DFT results

Task: estimate the r2SCAN meta-GGA result for the Σ3 (112)[1-10] symmetric tilt grain boundary in fluorite CoSi2.
Answer: minimum Co-Co distance 2.41 angstrom, min. Co-Si interatomic distance, d_min 2.22 angstrom and minimum Si-Si distance 2.42 angstrom

Task: estimate the LAK on r2SCAN geometries result for an O atom (bonded to 1 In, 1 Ga and 1 Zn; 2.05 Å from the defect) at interstitial H (charge +1; as a hydroxyl; nearest metals Ga at 2.4 Å, In at 2.7 Å, Ga at 2.8 Å, Zn at 2.9 Å and In at 3.5 Å) in InGaZnO4 (amorphous, low density, 5.53 g/cm³) (remark: such values missed their lab check; a learned potential made the glass; the sign means little, as η is near 1).
Answer: C_Q(¹⁷O) -3.72 MHz